Simulation summary

- reaction Ti(CH3CH(CH3)O)4* + H* → Ti(CH3CH(CH3)O)3* + CH3CH(CH3)OH* on Si-terminated C54-TiSi2(111) precovered with 13.2 H per nm², lateral cell area: 1.82 nm²: RPBE//rev-vdW-DF2 (remark: the surface itself rearranges; the layer rearranges into a lower form than its reference; the layer has a lower arrangement that the search missed; the layer rearranges into a higher form than its reference, and a lower one may exist; the search may have missed a lower arrangement of the layer; may include a further rebuilding of the surface; the barrier may be too low, as DFT didn't follow the whole path) Ea relative to separately adsorbed reactants 1.81 eV
- surface step CH2CHCHCH2* + O* → CH2CHCHCH* + OH* on the (100) face of rhodium: optB88-vdW//rev-vdW-DF2 (remark: the same calculation in rev-vdW-DF2 missed its lab check) Ea relative to separately adsorbed reactants 1.22 eV
- formation of adsorbed HN(CH3)2 from Al(N(CH3)2)* and H*, leaving Al*, on the Al-terminated NiAl(100) facet: RPBE//rev-vdW-DF2 (remark: the saddle is only one stage's, and another may be higher; DFT didn't follow the whole path) Ea relative to separately adsorbed reactants 1.03 eV
- the reaction cyclo[C(CH2)CHCHCHCH]* + O* → cyclo[C(CH)CHCHCHCH]* + OH* on Ir(100): RPBE//rev-vdW-DF2 Ea relative to separately adsorbed reactants 1.35 eV
- conversion of adsorbed Si2H6 and adsorbed chlorine into adsorbed SiH3SiH2 and adsorbed HCl on Si/Ti-terminated Ti5Si3(0001): r²SCAN+rVV10//rev-vdW-DF2 (remark: the same calculation in rev-vdW-DF2 missed its lab check; run without spin, with rev-vdW-DF2's change with spin added; the program warned about an electronic state; a much lower path may exist) Ea relative to separately adsorbed reactants 3.40 eV
- reaction Ru(CH3)Cp(CO)2* + O* → Ru(CH3)Cp(CO)* + CO2* on Ru(0001) precovered with 10.1 O per nm², lateral cell area: 1.59 nm²: RPBE//rev-vdW-DF2 (remark: the barrier may be too high, as the path starts above the reactants' lowest state; the barrier may be too low, as DFT didn't follow the whole path; DFT didn't follow the whole path) Ea relative to separately adsorbed reactants 0.85 eV
- reaction TiI4* + Al* → TiI3* + AlI* on Al-terminated γ-TiAl(110) precovered with 17.5 Al per nm², lateral cell area: 1.37 nm²: RPBE//rev-vdW-DF2 (remark: an adsorbed state may be short-lived; it may split as it lands) Ea relative to separately adsorbed reactants 0.25 eV
- the reaction MoBr4* + Si* → MoBr3* + SiBr* on Si-terminated Mo3Si(110) precovered with 17.7 Si per nm², 1.35 nm² cell: rev-vdW-DF2 (remark: this method missed its lab check on clean surfaces' barriers; the surface itself rearranges; the barrier may be too high, as the path starts above the reactants' lowest state; the search may have missed a lower arrangement of the layer; a lower path, on which other bonds change too, may exist; the barrier may be too low, as DFT didn't follow the whole path; DFT didn't follow the whole path) Ea relative to separately adsorbed reactants 1.09 eV
- elementary step ZrF4(ads) + AlI2(ads) → AlFI2(ads) + ZrF3(ads) on Al-terminated D0_23 ZrAl3(110): rev-vdW-DF2 (remark: this method missed its lab check) Ea relative to separately adsorbed reactants 0.84 eV
- reaction Ta(N(CH3)2)5* + H* → Ta(N(CH3)2)4* + HN(CH3)2* on N-terminated ε-TaN(10-11): r²SCAN+rVV10//rev-vdW-DF2 (remark: the same calculation in rev-vdW-DF2 missed its lab check; the barrier may be far too high, as the path may not begin at the reactant's lowest pose; only an estimate, as no saddle converged) Ea relative to separately adsorbed reactants 1.90 eV
- elementary step MoOCl4* + H* ⟶ MoOCl3* + HCl* on H-precovered Mo(321) at 10.8 H per nm², lateral cell area: 1.11 nm²: optB88-vdW//rev-vdW-DF2 (remark: the same calculation in rev-vdW-DF2 missed its lab check on clean surfaces' barriers; it may split as it lands; close to its periodic image, so may depend on the cell's size; the path's real top is probably higher; only an estimate, as no saddle converged; further bonds break past the saddle) Ea relative to separately adsorbed reactants 1.00 eV
- reaction RhCl(CO)2* + H* → Rh(CO)2* + HCl* on Si-terminated MnP-type RhSi(011) (axes b < a < c) precovered with 12.6 H per nm², lateral cell area: 1.58 nm²: RPBE//rev-vdW-DF2 (remark: the layer rearranges into a higher form than its reference, and a lower one may exist; it may split as it lands) Ea relative to separately adsorbed reactants 1.22 eV
- reaction Hf(NH2)Cp2Cl* + H* → Hf(NH2)Cp2* + HCl* on Hf/N-terminated HfN(100): rev-vdW-DF2 (remark: this method missed its lab check; the path may rise further; the barrier may be far too high, as the path may not begin at the reactant's lowest pose; only an estimate, as no saddle converged; a reactant or product has no intact minimum) Ea relative to separately adsorbed reactants 3.93 eV
- reaction Hf(N(CH3)2)3(Cp)* + H* → Hf(N(CH3)2)3* + CpH* on Si-terminated HfSi(210) (axes b < c < a): rev-vdW-DF2 (remark: this method missed its lab check; the path may rise further; only an estimate, as no saddle converged) Ea relative to separately adsorbed reactants 0.56 eV
- RuCl2(CO)3* + AlCl3* → RuCl(CO)3* + AlCl4* step on the (110) surface of RuAl with mixed Al/Ru termination: RPBE//rev-vdW-DF2 (remark: a much lower path may exist) Ea relative to separately adsorbed reactants 1.68 eV
- reaction Co(acac)3* + H* → Co(acac)2* + Hacac* on Co/Si-terminated CoSi(100) precovered with 10.2 H per nm², 1.56 nm² cell, Hacac: acetylacetone (enol), acac: acetylacetonate: optB88-vdW//rev-vdW-DF2 (remark: the same calculation in rev-vdW-DF2 missed its lab check on clean surfaces' barriers; the barrier may be too low, as DFT didn't follow the whole path; DFT didn't follow the whole path) Ea relative to separately adsorbed reactants 1.18 eV